Computed values

The (010) surface of ScTi2N3 [Immm] (8.6 Å film) was studied in r²SCAN, where its vacuum work function equals 2.44 eV.
Within PBEsol, a neutral Sn-on-Zr antisite (SnZr) in hexagonal HfZrSnN [P$\bar{6}$m2] (cell size N$_{atoms}$ = 32) is found to have a density of states within about 0.4 eV of the Fermi energy of 0.443 states/eV per atom.
Within PET-OMat-S (machine-learned potential), the monoclinic Ta$_5$Mo$_2$ (001) surface [C2/m] (film thickness 21.5 Å) is found to have a surface energy of 2.83 J m⁻².
Within r²SCAN+rVV10, a Nb-on-Si substitution (NbSi) in zinc silicate phase II (1 out of 4) is found to have a calculated maximum bandgap in the neighbourhood of the Fermi energy of 3.292 eV. Measurements on undoped Zn2SiO4 (willemite, R-3) find a band gap of 5.4 eV.
Ag2Cu5 [I4/mmm] was studied in vdW-DF2, where its calculated energy band gap equals 0.00 eV.
A (10-10) film of ScZr$_2$N$_3$ (film thickness ~11 Å, {211}-oriented with respect to the parent cubic axes) was studied in r²SCAN, where its vacuum work function equals 3.98 eV.
Within HSE06, tetragonal Hf$_2$PtPb [P4/mmm] is found to have a calculated energy band gap of 0.00 eV.
Within PBEsol+D3(BJ), the orthorhombic K$_2$LiInAs$_2$ (110) surface [Cmce] (film thickness 4.9 Å) is found to have an ionisation energy of 2.92 eV.
A neutral S vacancy (VS) (next to 3 Pt) in monoclinic IrPt$_2$S$_6$ [C2/m] (cell size N$_{atoms}$ = 27) was studied in r²SCAN+D3(BJ), where its mean outward displacement of first-shell atoms from the defect site equals -0.007 Å and its maximum host-atom displacement Δr$_{max}$ equals 0.057 Å.
Within MACE-MPA-0 (machine-learned potential), a Ca-on-Ba substitution (CaBa) in orthorhombic Ba$_2$Se$_3$ [Cmc2$_1$] (1 out of 12) is found to have a substitution energy of 0.47 eV.
A neutral C vacancy (VC) in rhombohedral Sc$_3$C [R$\bar{3}$m] (cell size N$_{atoms}$ = 36) was studied in HISS, where its density of states within about 0.4 eV of the Fermi energy equals 0.826 states/eV per atom.
A Sb-on-Se substitution (SbSe) in hexagonal Y$_2$CSe [P6$_3$/mmc] (1 out of 8) was studied in HSE06, where its calculated E$_{LUMO}$ − E$_{HOMO}$ equals 0.000 eV.
Within r²SCAN, monoclinic Au$_2$GaTe$_3$ [Cc] is found to have a mean atomic volume of 30.0 Å³/atom.
Within r²SCAN, monoclinic Cd$_4$HgS$_2$TeSe$_2$ [Cm] is found to have a hole conductivity effective mass (directional harmonic mean) of 0.221 mₑ and an enthalpy of mixing ΔH$_{mix}$ from the Cm end members Cd$_4$HgS$_2$Se$_3$ and Cd$_4$HgS$_2$Te$_3$ of 8.544 meV/atom.
Within r²SCAN, the orthorhombic CaAu$_2$Al (100) surface [Pnma] (film thickness 11.2 Å) is found to have a density of states within about 0.2 eV of the Fermi energy of 0.450 states/eV per atom.
A Co-on-Ga substitution (CoGa) in tetragonal gallium(III) sulfide [I4$_1$md] (1 out of 16) was studied in DD-r²SCANH, where its calculated maximum bandgap in the neighbourhood of the Fermi energy equals 2.316 eV, its calculated E$_{LUMO}$ − E$_{HOMO}$ equals 1.377 eV, its total spin magnetic moment of the cell equals 2 Bohr magnetons and its largest single-site spin moment (m$_{max}$) equals 2.407 Bohr magnetons. Experimentally, undoped Ga2S3 (α) has an optical gap of 3.42 eV (77 K).